LDA run on PbCdGe₂P₄ [I-4, No. 82] (remark: doubtful: it includes the strain energy of another functional's geometry) finished: mixing energy relative to CdGeP₂ and PbGeP₂ in the I-42d structure = 81.99 meV atom⁻¹